alpha-Al$_{2}$O$_{3}$ (R-3c, #167), Ag interstitial, spin magnetic moments of 1 and 0 μB in charge states +2 and +1, respectively by HISS + one-dimensional multiphonon theory with HSE06 coupling (remark: the same atoms are lower as another defect; from an extrapolated curve; other routes probably dominate; depends on where the coupling is taken; such values missed their lab check badly, and real capture can be far faster) → direct MPE hole capture cross section at 300 K (initial charge +1) 3.1e-23 cm²
HCN adsorbed on Pt(111) by optB88-vdW//rev-vdW-DF2 (remark: the same calculation in rev-vdW-DF2 missed its lab check) → E$_{ads}$ (negative if bound) -1.07 eV, formation energy w.r.t. CH$_{4}$(g) + NH$_{3}$(g) + H$_{2}$(g) 2.03 eV
gaseous InBr3(py), name: tribromo(pyridine)indium by binary-encounter-Bethe (BEB) theory on G0W0 levels//ωB97X-D3(BJ) (remark: this method missed its lab check) → peak electron-impact total ionization cross section (TICS) 29.6 Å²
zinc-blende GaAs (F-43m), B on Ga's site next to Te on As's site, charge +1, atom: B with 3 As at 2.15 Å and 1 Te at 2.39 Å, part of the defect by r²SCAN ΔSCF (remark: such values missed their lab check, which had only other elements; one k-point can split like atoms by about 0.3 eV; less sure, as charge may have moved towards the hole) → B 1s core-level shift with respect to B_Ga in the 0 charge state 0.45 eV, final-state screening term in ΔE$_{B}$(B 1s) relative to B_Ga(q = 0) -0.01 eV
α-cristobalite SiO$_{2}$(101) surface with 4.9 single silanol groups per nm², N atom (in a molecule with no bond to the surface; bonded to 2 H and N; accepting an H bond from O) of intact adsorbed MeNHNH2, areal coverage of 0.61 per square nanometer by PBEsol ΔSCF on r²SCAN+rVV10 geometries (remark: not checked against measurements) → core-level N 1s binding-energy shift (relative to N bonded to 2 H and N in gaseous MeNHNH2) 0.74 eV
InGaZnO$_{4}$ in the amorphous phase, O atom (bonded to 3 Ga; 3.98 Å from the defect) at an O vacancy with one H 2.7 Å away (charge -1; as H on metal; the missing O was bonded to 1 In and 2 Zn; the metals nearest to the vacant site are Zn at 1.2 Å, Zn at 1.8 Å, In at 2.3 Å, Ga at 2.9 Å and Ga at 2.9 Å) by LAK on r²SCAN geometries (remark: such values missed their lab check; a learned potential made the glass; metals trap two of the electrons, and in HSE06 such forms are almost never as stable as charge +1) → ¹⁷O quadrupolar coupling constant C_Q 4.58 MHz
MgAl$_{2}$O$_{4}$ glass, reaction Mg-O + HF → Mg-F + H-O of one molecule with one Mg-O bond, one reaction site selected for a low transition state, bond length 2.01 Å, 5 O on the attacked Mg, 2 Al and 1 Mg on the leaving O, angles to that bond at O of 98° and 151° by PBE0-D3(BJ) on r²SCAN+rVV10 geometries (remark: barely checked against measurements; a learned potential made the glass; other bonds change too; probably about 0.2 eV too low, to judge by coupled cluster on molecules; the search is unsure in glasses with a metal; includes the molecule's move from another atom, where it may react more easily; the attacked bond doesn't fully break) → energy barrier relative to the most stable pre-reaction complex at the bond 0.12 eV
amorphous In-Ga oxide (In:Ga = 2:1), O atom (of a hydroxyl; neighbours Ga at 1.92 Å (which has 4 O), Ga at 2.17 Å (5 O), In at 2.37 Å (6 O); H at 0.994 Å; 0.99 Å from the defect) at interstitial H (charge +1; as a hydroxyl; nearest metals Ga at 2.2 Å, Ga at 2.5 Å, In at 2.7 Å, In at 2.8 Å and Ga at 2.8 Å) by DFT (r2SCAN) (remark: such values missed their lab check; a learned potential made the glass) → ¹⁷O quadrupolar coupling constant C_Q 4.56 MHz, asymmetry parameter of the nuclear quadrupole interaction 0.73
monoclinic Ga$_{2}$O$_{3}$, complex formed by a Mg-on-Ga substitution and a Zn-on-Ga substitution, charge 0, spin 1, on the Ga site with 4 O at a mean 1.84 Å and the Ga site with 6 O at a mean 2.00 Å, about C1 symmetry, nucleus: O with 3 Ga at 1.86 to 2.00 Å, 2.49 Å from the atom with the most spin by hybrid DFT (HSE06) (remark: the ground state is unsure) → smallest-magnitude principal value of the ¹⁷O hyperfine tensor -5.10 MHz, intermediate-magnitude principal value of the ¹⁷O hyperfine tensor -5.22 MHz, ¹⁷O principal hyperfine coupling constant (largest in magnitude) -41.3 MHz, core-polarization contribution to the ¹⁷O isotropic hyperfine coupling constant 10.2 MHz
solid Pb(C12H20P)2 (C12H20P has SMILES CC(C)(C)c1ccc(C(C)(C)C)[p-]1), crystalline molecular solid, P21/c, 8 formula units per primitive unit cell, crystallographic disorder removed in the model by rev-vdW-DF2 → average Pb–P bond length 2.927 Å, smallest intermolecular C–H separation 2.56 Å, smallest intermolecular H–H separation 2.02 Å, smallest intermolecular P–H separation 2.97 Å
aq. Br$_{2}$ oxidation of In(OH)$_{2}$(H$_{2}$O)-SbH$_{2}$ (In-Sb bond, InSb cluster model), reactants plus 3 explicit H2O, etchant conc. 1 M, multistep oxidative route by PBE0-D3(BJ)/SMD//B3LYP-D4 (remark: this method missed its lab check; the change with temperature is unreliable; the metal has fewer neighbors than in many solids, so may react far more easily than its film; the metal may hold too few waters; ωB97M-V's barriers on metals are below measured ones) → base-10 logarithm of the per-bond Eyring rate in s⁻¹ at 80 °C and an etchant concentration of 1 mol L⁻¹ 9.4
diffusion of the interstitial N along the coincidence interface of C54 TiSi2(001) with bcc Ta(110), matched at 6:15 surface cells, rotated by 10.7°, Ta strained by 1.6% and 0.2%, with a the shortest axis and c the longest by DFT-PBEsol (remark: the same calculation in r2SCAN missed its lab check; an idealized interface; the defect probably lies lower away from the interface) → segregation energy relative to the same defect in bulk TiSi$_{2}$ (negative = favourable) -3.29 eV
aqueous SiH$_{2}$F-SiH$_{3}$ + H$_{3}$O⁺ reaction (acid hydrolysis of the Si–Si bond in a cluster model of silicon), 1 M etchant, 3 more waters treated explicitly, associative channel by ωB97M-V/SMD//B3LYP-D4 (remark: this method missed its lab check; no saddle was found, so a constrained structure stands in for it; probably too high, as the hydronium must stay beside the bond) → ΔG of TS1 for Si-O bond formation at 25 °C with respect to the separate reactants 53.7 kJ mol⁻¹
amorphous In-Ga oxide (In:Ga = 1:5), O atom (bonded to 3 In and 1 Ga; 3.71 Å from the defect) at an O vacancy with one H 2.8 Å away (charge -1; as H on metal; the missing O was bonded to 3 Ga; the metals nearest to the vacant site are Ga at 1.5 Å, Ga at 1.7 Å, Ga at 2.2 Å, Ga at 3.2 Å and Ga at 3.3 Å) by LAK on r²SCAN geometries (remark: such values missed their lab check; a learned potential made the glass; metals trap two of the electrons, and in HSE06 such forms are almost never as stable as charge +1) → ¹⁷O quadrupolar coupling constant C_Q 2.97 MHz
Ni at the Rh/TaN coincidence phase boundary, (111) plane of Rh against the Ta-terminated (0001) plane of WC-type TaN, solute coverage 1 atom per 1.00 nm², 16:13 coincidence cell, 13.9° rotation, TaN strained 1.5% and 1.5% by DFT-PBEsol (remark: not checked against measurements; an idealized interface, with no sites tried inside the TaN) → segregation energy at the preferred site with respect to the substitutional position in bulk Rh (negative = exothermic) -0.29 eV
pristine Mo(110), one impact of a neutral 25 eV He atom, normal incidence, aimed 0.1 Å from the topmost Mo atom, impact parameters 0.10 Å to top-layer Mo and 1.47 Å to Mo lying 2.1 Å below the top, slab temperature 0 K, at maximum force on the projectile by DFT (r2SCAN) (remark: not checked against measurements; one trajectory, not a mean) → relative potential energy (reference: substrate at rest, projectile far from the surface) 23.86 eV
homogeneous gas-phase silylation step RuCl4 + SiHCl3 → Ru(SiCl3)Cl3 + HCl by ωB97X-D3(BJ) (remark: a ground state's spin is unsure) → length of the reacting Ru–Cl bond in the first reactant 2.16 Å, Mayer bond index for the Ru-Cl bond that reacts in the first reactant 1.10, Hirshfeld stockholder charge of the first reactant's ruthenium atom 0.51 e
amorphous In-Zn-O with In:Zn = 5:1, O atom (bonded to 2 In and 2 Zn; 3.39 Å from the defect) at interstitial H (charge +1; as a hydroxyl; nearest metals In at 2.4 Å, In at 2.6 Å, Zn at 2.8 Å, In at 2.8 Å and In at 2.8 Å) by HSE06 on r²SCAN geometries (remark: such values missed their lab check; a learned potential made the glass) → ¹⁷O quadrupolar coupling constant C_Q 2.34 MHz
4H-SiC, Ir interstitial, 4H polytype, charge +2, spin 1/2, about Cs symmetry, nucleus: Si with 4 C at 1.87 to 1.88 Å, 3.76 Å from the atom with the most spin by DD-PBE0 on HSE06 geometries (remark: this charge is never the stable one; sensitive to the k-mesh; the isotropic part lacks core polarization) → A$_{iso}$(²⁹Si) -23.9 MHz, ²⁹Si anisotropic hyperfine parameter b (with A∥ = a + 2b) -2.27 MHz
Mo substituting for one Co atom in the top layer of Co/Si-terminated CoSi$_{2}$(110) by rev-vdW-DF2 (remark: this method missed its lab check on pure metals) → E$_{f}$(Mo_Co) vs. solid Mo and FM bulk Co 1.36 eV
amorphous In-Ga oxide (In:Ga = 1:1), Ga atom (neighbours O at 1.82, 1.89 and 1.93 Å; H at 1.56 Å; nearest metal Ga at 2.88 Å; 1.56 Å from the defect) at an O vacancy with one H 3.0 Å away (charge +1; as H on metal; the missing O was bonded to 2 In and 2 Ga; the metals nearest to the vacant site are In at 2.2 Å, Ga at 2.4 Å, Ga at 2.4 Å, In at 2.8 Å and Ga at 3.4 Å) by HSE06 ΔSCF on r²SCAN geometries (remark: not checked against measurements; a learned potential made the glass; without the cell's charged background, about 0.2 eV higher per unit of positive charge) → Ga 2p chemical shift in binding energy, referenced to the average of all Ga sites in the defect-free film -0.15 eV
h-BN (P63/mmc), B on N's site next to Mg on B's site, at the measured lattice, charge +1 by DFT (r2SCAN) (remark: the vacancy's electrons may be shared out unevenly) → net atomic charge from Bader analysis for one B atom 2.9 Å from the center of the defect 2.18 e, average Bader charge of 2 N atoms 3.0 Å from the defect center -2.26 e, average Bader charge of 2 B atoms 3.5 Å from the defect center 2.20 e, net atomic charge from Bader analysis for one N atom 3.6 Å from the center of the defect -2.24 e
a (110) superlattice of perovskite SrTiO3 and SrZrO3, 1 and 3 cation planes in turn, stress-free by r²SCAN+rVV10 (remark: not checked against measurements) → energy with respect to 0.25 SrTiO$_{3}$ + 0.75 SrZrO$_{3}$ in their perovskite phases 58.9 meV per formula unit
monoclinic HfO$_{2}$, complex formed by a C-on-O substitution and a Nb-on-Hf substitution, charge 0, spin 1/2, on the O site with 4 Hf at a mean 2.20 Å, about C1 symmetry, nucleus: O with 1 Nb at 2.03 Å and 2 Hf at 2.08 to 2.13 Å, 2.73 Å from the atom with the most spin by hybrid DFT (HSE06) (remark: this charge is never the stable one) → ¹⁷O Fermi contact term -6.50 MHz, A$_{dip}$(¹⁷O) (A∥ = A$_{iso}$ + 2A_dip) -2.92 MHz, oxygen-17 quadrupole coupling constant (QCC) -1.76 MHz, nuclear quadrupole coupling asymmetry η 0.22, site spin magnetisation (Voronoi-cell integration) 0.016 electrons, site-projected net spin of s character (PAW sphere) 0.001 electrons
the reaction Cu(P(CH3)3)(Cp)* → Cu(Cp)* + P(CH3)3* on Al/Cu-terminated θ-CuAl2(101) by harmonic transition-state theory on optB88-vdW//rev-vdW-DF2 (remark: the same calculation in rev-vdW-DF2 missed its lab check on barriers; a bond is so stretched that an adsorbate may be little more than its pieces) → base-10 logarithm of the forward reaction rate constant in s⁻¹ at 200 °C 7.0, base-10 logarithm of the forward reaction rate constant in s⁻¹ at 300 °C 8.0, base-10 logarithm of the forward reaction rate constant in s⁻¹ at 400 °C 8.8
ScAl$_{7}$N$_{8}$ (Cm, #8), B-on-Sc substitution, ordered phase of the alloy by DD-RSH-CAM (remark: a charge may not be stable; the carriers may be the host's own) → E(+1/+2) - E$_{VBM}$ 0.01 eV, E$_{CBM}$ - E(+1/+2) 5.99 eV
HfB$_{2}$ (P6/mmm, #191), diffusion of interstitial Fe by optB86b-vdW on r²SCAN geometries (remark: not checked against measurements; may not be converged with the cell's size; a moment differs between the k-meshes; a structure wasn't relaxed in its final electronic state) → solution energy at the highest saddle point, relative to bulk Fe 8.85 eV
amorphous In-Ga-Zn oxide (In:Ga:Zn = 2:3:1), O atom (neighbours Ga at 1.82 Å (which has 4 O), Ga at 1.86 Å (4 O), Ga at 2.03 Å (4 O); 2.49 Å from the defect) at an O vacancy holding two H (charge 0; as two H on metals; the missing O was bonded to 1 In, 2 Ga and 1 Zn; nearest metals Ga at 2.0 Å, Ga at 2.2 Å, In at 2.3 Å, Zn at 2.8 Å and Ga at 3.4 Å) by HSE06 on r²SCAN geometries (remark: such values missed their lab check; a learned potential made the glass; the sign means little, as η is near 1) → ¹⁷O quadrupolar coupling constant C_Q 5.93 MHz, asymmetry parameter of the nuclear quadrupole interaction 0.91
OH on an initially clean (110) surface of IrO$_{2}$, intact molecule, surface coverage 0.83 nm^-2 by RPBE (remark: the same calculation in r2SCAN+rVV10 missed its lab check; the thin slab distorts) → adsorption energy E$_{ads}$ (negative = exothermic) -2.99 eV
HF-induced splitting of Hf(OH)$_{3}$-OHf(OH)$_{3}$ (HfO$_{2}$ model cluster) at its Hf–O bond under aqueous conditions, +3 explicit H₂O, c(etchant) = 1 mol/L, metal first coordinates the entering group, alternative to the most favorable path found by PBE0-D3(BJ)/SMD//B3LYP-D4 (remark: this method missed its lab check; the metal has fewer neighbors than in many solids, so may react far more easily than its film; the metal may hold too few waters; ωB97M-V's barriers on metals are below measured ones; forms with a further bridge, which can be much lower, were left out) → largest free energy barrier at 25 °C measured from the reactants or any preceding minimum 49.6 kJ mol⁻¹
Ge(001)-2×1 with the top layer replaced by Si, H-covered elsewhere, band of the rock of SiH2 bonded to two Ge (one mode per cell) at the reacting site before the step Cl* + H* → HCl(g) (with both atoms from the first of two neighbouring top atoms that aren't dimerised (SiH-Cl and SiH-H); each site atom also has an outer H), A$_{cell}$ = 2.6 nm² by r²SCAN+rVV10 (remark: not checked against measurements) → I$_{IR}$ per cell (E ⊥ surface) 0.0 km/mol
the gas-phase dissociative ionization e⁻ + La(NMe2)2(OH) → La(NMe2)(OH)⁺ + NMe2 + 2 e⁻ by PBE0-D3(BJ)//ωB97X-D3(BJ) (remark: not checked against measurements) → minimum energy thermochemically required for the reaction at 0 K 7.92 eV